DFT results

At the r²SCAN level, Pd4Cu3Au2 (C2/m) shows a real relative permittivity (n² − k²) at 633 nm of -8.6 and an ε_2 at 633 nm of 17.
At the r²SCAN level, tetragonal CoNiAs (P4/nmm) shows a real relative permittivity (n² − k²) at 633 nm of -2.2 and an ε_2 at 633 nm of 22.
According to r²SCAN, orthorhombic VFeNiRu (Pmmm) has a real relative permittivity (n² − k²) at 633 nm of 4.7 and an ε_2 at 633 nm of 48.
At the r2SCAN+rVV10 level, cubic ThSe (Fm-3m) shows a real relative permittivity (n² − k²) at 633 nm of -9.7 and an ε_2 at 633 nm of 5.4.
According to r2SCAN+rVV10, monoclinic AgTe (C2/m) has a real relative permittivity (n² − k²) at 633 nm of 5.7 and an ε_2 at 633 nm of 8.1.
At the r²SCAN level, hexagonal SmCo3B2 (P6/mmm) shows a real relative permittivity (n² − k²) at 633 nm of 0.77 and an ε_2 at 633 nm of 22.
At the r²SCAN level, Rh3Ir2Zn (P4/mmm) shows a real relative permittivity (n² − k²) at 633 nm of -22 and an ε_2 at 633 nm of 42.
At the r²SCAN level, tetragonal PtZn8 (I4/mmm) shows a real relative permittivity (n² − k²) at 633 nm of -25 and an ε_2 at 633 nm of 22.
At the r²SCAN level, Sr2Pd4ZnGa3 (P-4m2) shows a real relative permittivity (n² − k²) at 633 nm of -12 and an ε_2 at 633 nm of 11.
At the r²SCAN level, cubic Y12Pd6Bi (Im-3) shows a real relative permittivity (n² − k²) at 633 nm of 0.80 and an ε_2 at 633 nm of 16.
According to r²SCAN, MgGa6Sn (Amm2) has a real relative permittivity (n² − k²) at 633 nm of -49 and an ε_2 at 633 nm of 25.
According to r²SCAN, tetragonal YbNi2B2C (I4/mmm) has a real relative permittivity (n² − k²) at 633 nm of -2.2 and an ε_2 at 633 nm of 20.
According to r²SCAN, YRh5Si2 (Immm) has a real relative permittivity (n² − k²) at 633 nm of -4.9 and an ε_2 at 633 nm of 20.
According to r²SCAN, Sc2AlSn2 (Immm) has a real relative permittivity (n² − k²) at 633 nm of 0.59 and an ε_2 at 633 nm of 17.
According to r²SCAN, monoclinic La4Ga2Si5 (P2/m) has a real relative permittivity (n² − k²) at 633 nm of -1.0 and an ε_2 at 633 nm of 20.
According to r²SCAN, orthorhombic SrCu2Zn3 (Cmcm) has a real relative permittivity (n² − k²) at 633 nm of -13 and an ε_2 at 633 nm of 9.8.